Within strained cells' levels (r2SCAN, without spin-orbit coupling), MgIn2SnAs4 (I-42m) is found to have a deformation potential Ξ of the conduction band of 5.3 eV. ScVO2(SeO3)2 (P2_1/c) was studied in strained cells' levels (r2SCAN, without spin-orbit coupling), where its deformation potential Ξ of the conduction band equals 0.8 eV. Within strained cells' levels (r2SCAN, without spin-orbit coupling), AgHg2AlTe4 (I-42m) (temperature: 300, bands: hse06, carriers: electrons, doping: 19) is found to have a deformation potential Ξ of the conduction band of 5.5 eV. HgCd7Te8 (F-43m) was studied in strained cells' levels (r2SCAN, without spin-orbit coupling), where its deformation potential Ξ of the conduction band equals 5.0 eV.